Simulation summary

| Formula | Space group | System | Method | Remark | Result |
|---|---|---|---|---|---|
| ZrO₂ in non-crystalline form | - | one H2 molecule, one amorphous cell, at its Zr4O4 ring bottleneck, nearest atom 1.55 Å from the center in the gas-free matrix, minimum penetrant–matrix distance H–O 1.33 Å | r2SCAN+rVV10 | a learned potential made the glass; for the intact gas, which may also react with the glass | length of the jump through the saddle point 3.4 Å; largest net atomic displacement in the glass network on barrier crossing 0.3 Å; single-hop migration barrier from the shallower site (coarser settings) 0.38 eV; energy barrier for that single jump from its lower-energy side at coarser settings 1.47 eV |
| cyclo-[CCCHCHCHCH] on Al-terminated RuAl(100) | - | - | RPBE//rev-vdW-DF2 | the same calculation in rev-vdW-DF2 missed its lab check | reaction energy of formation from gaseous CH₄ and gaseous H₂ 7.76 eV |
| Mo | Im3̄m | free-standing 0.67 nm thick (110) film, 3-monolayer film, J ∥ [001], 300 K | r²SCAN | not checked against measurements | ballistic Landauer conductance per width 12.8 G₀/nm; G_ballistic/A 1.48 ×10¹⁵ S/m²; area-normalized ballistic conductance relative to bulk 1.21; bulk-normalized conductivity (CRTA, same τ as bulk) 1.00 |
| amorphous SiO₂ with a surface Si-CH₃ density of 4.1 nm⁻² | - | C atom (in C5H10O2; bonded to 2 O and C, and to C of the surface) of reacted tBuCOOH (turned into C6H13O2 (with CH3 from the slab, on Si)), surface coverage 0.69 nm⁻² | HSE06 ΔSCF on r2SCAN+rVV10 geometries | its lab check passed, but had no case like this; one small patch, and a learned potential made the glass; other products may be lower | C 1s core-electron binding energy (CEBE) from the adsorbate-free substrate's vacuum level on a scale anchored to one measured line 292.90 eV |
| the reaction SiF2N(CH3)2* → N(CH3)2* + SiF2* on Si-terminated NiSi2(111) | - | - | harmonic transition-state theory on RPBE//rev-vdW-DF2 | - | log10(kf/s⁻¹) at 200 °C 7.3; log10(kf/s⁻¹) at 300 °C 8.3; log10(kf/s⁻¹) at 400 °C 9.1; log₁₀(k_−1/s⁻¹), reverse step, per site with θ = 1 for each reacting adsorbate, T = 300 °C 7.3 |
| 2×1 reconstruction of the clean Ge(001) surface | - | reaction SiH3CH3(g) → SiH2CH3* + H* (dissociative adsorption) at the two atoms of one dimer (bare Ge and bare Ge), lateral cell area of 2.56 nm² | r2SCAN+rVV10 | - | d(Si-Ge) of the new bond, product 2.38 Å; d(H-Ge) of the new bond, product 1.54 Å |
| clean Ru(0001) surface | - | reaction [C4H7O]* + Ru(chd)(CO)3 → [C4H7O]Ru(chd)(CO)2* + CO (Ru(chd)(CO)3 = tricarbonyl(1,3-cyclohexadiene)ruthenium) at a full inhibitor layer of butanal (bound by butanal → C4H7O* + ½ H2; 3.8 per nm²), 10 Pa gas pressure, 1.57 nm² cell | transition-state theory on optB88-vdW//r2SCAN+rVV10 | not checked against measurements; an unconfirmed saddle; with estimated vibrations | log k (base 10, k in s⁻¹) for the surface reaction from the adsorbed state at 250 °C -13.2 |
| *SiH₃I → *SiH₃ + *I on NbSi₂(101̄2) (Si-terminated) | - | - | harmonic transition-state theory on r2SCAN+rVV10//rev-vdW-DF2 | the same calculation in rev-vdW-DF2 missed its lab check on barriers; it probably has a faster way to split | log10(kf/s⁻¹) at 200 °C 9.8; log10(kf/s⁻¹) at 300 °C 10.2; log10(kf/s⁻¹) at 400 °C 10.5; log₁₀(k_−1/s⁻¹), reverse step, per site with θ = 1 for each reacting adsorbate, T = 300 °C -2.3; log10 of the reactive sticking probability at 300 °C -1.2 |
| gaseous Hf(NMe2)2(NEtMe) | - | name: bis(dimethylamido)(ethylmethylamido)hafnium | ωB97M-V without VV10//ωB97X-D3(BJ) | not checked against measurements | isotropic static electronic polarizability 26.1 Å³ |
| the gas-phase ion-pair formation e⁻ + CHF2Cl → CF2Cl⁺ + H⁻ + e⁻ | - | - | B2GP-PLYP-D3(BJ)//ωB97X-D3(BJ) | not checked against measurements | thermochemical threshold at 0 K 12.21 eV |
| Ir | Fm-3m | Ag on Ir's site at the 1/2⟨110⟩ edge dislocation, Burgers vector 1/2⟨110⟩, line along ⟨112⟩, glide plane (111), one defect per 9.4 Å of line | GGA-PBEsol | - | Ag nearest-neighbour distance at the dislocation core 2.67 Å; q_Löwdin(Ag) at the dislocation core 0.47 e; separation between the most favourable binding site and the centre of the dislocation core 3.5 Å; excess Voronoi volume of the lowest-energy site, evaluated in the undecorated dislocation core 8.3 % |
| BHOC(CF₃)(CHC(CF₃)(O))* → hfac* + BH* on Rh(111) | - | hfac: hexafluoroacetylacetonate | RPBE//rev-vdW-DF2 | - | ETS − EIS, with the adsorbed reactant as initial state 1.38 eV |
| Ir1 Si1 | Pnma | (111)-oriented surface, outer planes as cut: Si/Ir/Si2/Ir at depths of 0.0/0.2/0.3/0.5 Å, axes: 5.6 × 3.3 × 6.3 Å | RPBE//rev-vdW-DF2 | not checked against measurements | surface energy (at mid-range chemical potentials) 1.49 J m-2 |
| clean Cu(111) surface | - | reaction HfCpCl3 → Hf(C5H5)Cl2* + Cl* (HfCpCl3 = trichloro(cyclopentadienyl)hafnium) at a full inhibitor layer of aniline (bound by aniline → C6H6N* + ½ H2; 5.4 per nm²), less one molecule per cell,, 10 Pa gas pressure, 1.48 nm² cell | transition-state theory on r2SCAN+rVV10 | not checked against measurements; the product can fall back, so it assumes a further step that takes 1 s; with estimated vibrations | log10 of the net rate per site in s⁻¹ at 150 °C, ignoring competing reactions -20.0; log10 of the net rate per site in s⁻¹ at 250 °C, ignoring competing reactions -16.5; log10 of the net rate per site in s⁻¹ at 350 °C, ignoring competing reactions -15.0 |
| first transition state in the aqueous oxidation of the Ge-Sn bond of Ge(OH)3-SnH3 (a cluster model of GeSn) by peracetic acid | - | 3 further explicit waters, etchant at 1 mol/L, multistep oxidation; at this point: Sn-O forms and Ge-Sn breaks | ωB97M-V/SMD//B3LYP-D4 | - | WBI(Ge–Sn_leaving) 0.52; IAO partial charge of the central Ge 1.05 e; IAO-derived partial atomic charge on the Sn being displaced 0.85 e |
| monoclinic HfO₂ | P2₁/c | Si-N pair (Si_Hf–Nᵢ), charge +3, C1 symmetry, local vibrational mode: the 4th highest of 4 | r²SCAN | its lab check passed, but had no case like this; may lie within the host's longitudinal optical band | wave number within the harmonic approximation 831 cm^-1; harmonic frequency ω with nitrogen-15 substituted for the defect's nitrogen-14 atom 829 cm^-1 |
| otherwise clean Si(001)-2×1, with one As atom as the first atom's partner in its dimer | - | reaction H* + H* → H2(g) (recombinative desorption) at neighbouring atoms of two dimers in one row (Si-H and Si-H), 2.36 nm² cell | HSE06-D3(BJ)//r2SCAN+rVV10 | not checked against measurements; a bare dimer is flat rather than buckled in some state; includes a rearrangement after desorption | product desorption energy -0.05 eV |
| a-Si₂N₂O slab carrying 1.7 NH₂, 3.4 OH and 3.4 NH per nm² of surface | - | etch step (*NH)2(*O)Si(OH) + HF(g) → (*NH)2(*O)SiF + H2O(g) (HF replacing OH), at the Si atom initially bonded to two O (1.62, 1.66 Å) and two N (1.70, 1.73 Å), 1.62 Å bond cleaved, 1.18 nm² surface cell | r2SCAN+rVV10 | its edge-sharing tetrahedra may be unusually reactive; one patch of a glass that a learned potential made; one site of one small amorphous model; the surface is metastable, as it has a lower form | calculated electronic band gap of the thin slab model at the end of the step, including surface states, with any evolved gas removed 4.44 eV |
| bare W(110) surface | - | ordered monolayer of the thiol C12H10S (R-SH → RS* + ½ H2, R = biphenyl-4-yl), 2-molecule cell, 4.04 molecules/nm² | rev-vdW-DF2 | this kind of calculation missed its lab check; such tilts were far too large | tail tilt ⟨θ⟩ from the surface normal 30 degrees |
| Cu1 In1 Pt2 | P4/mmm | r²SCAN geometry | r2SCAN + Boltzmann transport with a constant relaxation time | this method missed its lab check on Hall coefficients for a constant mean free path | ordinary low-field Hall coefficient RH for B ∥ a at 295 K (negative for electrons) 2.33 ×10⁻¹⁰ m³/C; low-field ordinary RH (295 K, H ∥ c) 7.17 ×10⁻¹⁰ m³/C; direction-averaged ordinary low-field Hall coefficient RH at 295 K (negative for electrons) 3.94 ×10⁻¹⁰ m³/C |
| In-Ga-Zn oxide (amorphous, 1:4:1 metal atomic ratio) | - | O atom (neighbours Zn at 1.97 Å (which has 4 O), Zn at 2.00 Å (5 O), Ga at 2.03 Å (5 O), In at 2.35 Å (4 O); 3.25 Å from the defect) at an O vacancy holding one H (charge 0; as H on metal; the missing O was bonded to 1 In, 1 Ga and 1 Zn; nearest metals Ga at 1.7 Å, In at 1.8 Å, Zn at 2.1 Å, Ga at 3.5 Å and Zn at 3.6 Å) | LAK on r2SCAN geometries | not checked against measurements; a learned potential made the glass; it may ionize in a larger cell; this form is never the stable one in HSE06 | ¹⁷O a_iso -63.4 MHz; ¹⁷O hyperfine principal value (smallest in magnitude) -54.2 MHz; intermediate-magnitude ¹⁷O A-tensor principal component -54.4 MHz; largest-magnitude principal component of the oxygen-17 hyperfine interaction -81.4 MHz |
| cassiterite (SnO₂) | - | vacancy on Sn's site, charge state -4, free-carrier scattering neglected, defect concentration 1 × 10²⁰ cm⁻³, directionally averaged | HSE06 (partly with r2SCAN force constants) + T-matrix and Boltzmann transport | the same calculation in r2SCAN missed its lab check on dopants that give free carriers; the defect's scattering is probably a little low; the change in the bonds probably reaches beyond the atoms calculated; a lower structure may have been missed; this charge state may not be the stable one | suppression of the phonon thermal conductivity at 300 K 48 %; 1/κ_defective − 1/κ_pristine at 300 K 19 m K/kW |
| zinc-blende GaAs | F-43m | interstitial Ag, with the pure elements as reservoirs | HSE06 | a lower state may be missing; not checked against measurements | defect formation enthalpy with the Fermi energy at midgap 2.04 eV; most stable charge state with the Fermi level at midgap 1 e; defect formation energy ΔHD,q (q = +1, EF = EV) 1.36 eV |
| monoclinic As2Se3 | P21/c | Ti on As's site, on the 4e site with 3 Se neighbours at a mean 2.42 Å | DD-RSH-CAM | this charge state isn't settled | shortest Ti–Se bond length, q = +1 2.34 Å; off-center displacement of Ti (charge state +1) 0.51 Å; shortest Ti–Se bond length, q = 0 2.45 Å; off-center displacement of Ti (charge state 0) 0.39 Å; shortest Ti–Se bond length, q = -2 2.46 Å; off-center displacement of Ti (charge state -2) 0.67 Å |
| wurtzite-type AlN doped with calcium on 8.33% of the cation sites and oxygen on 8.33% of the anion sites | - | zero stress, one Al₄₄Ca₄N₄₄O₄ special quasirandom structure (SQS) | r2SCAN+rVV10 | this method missed its lab check | electromechanical coupling coefficient k_t² 9.1 % |
| amorphous Ga-Zn oxide (Ga:Zn = 1:5) | - | H atom (neighbours Zn at 1.64 Å (which has 3 O), Zn at 1.78 Å (3 O), Zn at 1.95 Å (3 O); nearest O at 2.68 and 2.78 Å) at interstitial H (charge -1; as H on metal; nearest metals Zn at 1.6 Å, Zn at 1.8 Å, Zn at 1.9 Å, Zn at 3.3 Å and Zn at 3.4 Å) | r²SCAN | such values missed their lab check, which had only other elements; a learned potential made the glass; usually not the lowest form at this charge | C_Q (e²qQ/h) of ²H 0.059 MHz; EFG asymmetry parameter η 0.43 |
| atomic iodine adsorbed as a layer on Co/Si-terminated CoSi(100) | - | lateral cell area: 1.17 nm² | rev-vdW-DF2 | - | Φ(θ = 0.9 nm⁻²) 4.92 eV; Δq_Bader per adsorbate (mean, negative for electron gain) at 0.9 nm⁻² -0.29 e; Φ(θ = 1.7 nm⁻²) 5.05 eV; Δq_Bader per adsorbate (mean, negative for electron gain) at 1.7 nm⁻² -0.31 e; Φ(θ = 2.6 nm⁻²) 5.12 eV; Δq_Bader per adsorbate (mean, negative for electron gain) at 2.6 nm⁻² -0.29 e |
| dissociative ionization of gaseous (CH₂SiH₃)₂ into SiH₃CHCH₂SiH₃ + H⁺ + 2 e⁻ by electron impact | - | parent molecule: 1,4-disilabutane | r2SCAN-D4//ωB97X-D3(BJ) | not checked against measurements | thermochemical threshold at 0 K 17.40 eV |
| amorphous phase of InGaZnO₄ (270 K/ps quench) | - | O atom (bonded to 2 In and 1 Ga at 1.88 to 2.24 Å), non-defective cell, melt-quench realization 1 | r2SCAN with semicore states | such values missed their lab check; a learned potential made the glass; the sign means little, as η is near 1 | NQCC C_Q for ¹⁷O -2.82 MHz |
| intermediate in the gas-phase exchange of ligands between In(CH₃)₃ and AlI₃ to give In(CH₃)₂I and Al(CH₃)I₂ | - | off-path singlet with both the original and the newly formed bonds | ωB97M-V//ωB97X-D3(BJ) | not checked against measurements | 298 K enthalpy referenced to the isolated reactants -120.0 kJ mol⁻¹ |
| wurtzite-type GaN doped with beryllium on 4.17% of the cation sites and oxygen on 4.17% of the anion sites | - | zero stress, one Ga₄₆Be₂N₄₆O₂ special quasirandom structure (SQS) | LDA | not checked against measurements | electromechanical coupling coefficient k_t² 1.8 % |
| single gas-phase pair of neutral F and Al atoms | - | energies in the center-of-mass system, classical scattering by the repulsive branch of the lowest state identified | scalar-relativistic LDA | not checked against measurements | transport cross-section σtr at E = 100 eV 2.08 Å²; transport cross-section σtr at E = 300 eV 1.09 Å²; transport cross-section σtr at E = 1000 eV 0.451 Å²; transport cross-section σtr at E = 3000 eV 0.180 Å² |